Task: estimate the r²SCAN with HSE06 band edges result for Mn$_{\mathrm{i}}$ in α-silicon nitride (remark: a lower state may be missing; less sure for a partly filled d or f shell; a charge may not be stable; an unsure finite-size correction; the carriers may be the host's own; the host's gap may be too narrow).
Answer: transition level above valence band (-3/-4) 5.96 eV and transition level below conduction band (-3/-4) 0.17 eV

Task: estimate the r2SCAN result for Pt$_{\mathrm{Zr}}$ in m-zirconium oxide (total spin moment of 2 μB in the +2 charge state and 1 μB in the +1 charge state) (remark: the same atoms are lower as another defect; one charge would lose its carrier to a band; the host itself traps this carrier about as well; this method missed its lab check).
Answer: transition level above valence band (+2/+1) -0.11 eV and transition level below conduction band (+2/+1) 4.27 eV

Task: estimate the r²SCAN with HSE06 band edges result for Be$_{\mathrm{Zr}}$ in HZO in Cmmm (remark: the host's gap may be too narrow; the carriers probably lie mostly on the host's atoms).
Answer: transition level above valence band (+3/+2) 0.70 eV and transition level below conduction band (+3/+2) 4.60 eV

Task: estimate the DD-r²SCAN result for S on N's site next to a vacancy of N in wurtzite GaN in P63mc (net spin 0 μB at charge +2 and 1 μB at charge +1) (remark: the pair isn't bound at some charges).
Answer: transition level above valence band (+2/+1) 2.58 eV and transition level below conduction band (+2/+1) 1.11 eV

Task: estimate the HSE06 result for Ti$_{\mathrm{i}}$ in Al$_{7}$BN$_{8}$ in Cm (ordered phase of the alloy) (remark: a lower state may be missing; less sure for a partly filled d or f shell; the host's gap may be too narrow; this method missed its lab check).
Answer: transition level above valence band (0/-2) 3.63 eV and transition level below conduction band (0/-2) 1.42 eV

Q: What does r2SCAN give for the Sr$_{\mathrm{Hf}}$–H$_{\mathrm{i}}$ center in monoclinic hafnium dioxide in P2$_{1}$/c (most stable geometry for each charge state) (remark: the pair may not be bound; not checked against measurements)?
A: The transition level above valence band (-1/-3) is 3.65 eV, the pressure coefficient of the transition level's height above the valence band (-1/-3) is 15 meV/GPa and the pressure coefficient of the transition level's depth below the conduction band (-1/-3) is -10 meV/GPa.

Q: What does r²SCAN+rVV10 give for free-standing 2H-MoTe$_{2}$ ML with Hf at one Mo site and an H atom adsorbed beside it (remark: the same atoms are lower as another defect; such values missed their lab check)?
A: The transition level above valence band (+1/0) is -0.17 eV, the transition level below conduction band (+1/0) is 1.34 eV, the transition level relative to the vacuum level (+1/0) is -5.24 eV, the transition level above valence band (0/-1) is 0.45 eV, the transition level below conduction band (0/-1) is 0.72 eV and the transition level relative to the vacuum level (0/-1) is -4.62 eV.

Q: What does dielectric-dependent range-separated hybrid r²SCAN give for As_S in free-standing monolayer 2H-MoS$_{2}$ (remark: a charge is only barely stable; such values missed their lab check)?
A: The transition level above valence band (+1/0) is 0.12 eV, the transition level below conduction band (+1/0) is 2.64 eV and the transition level relative to the vacuum level (+1/0) is -6.54 eV.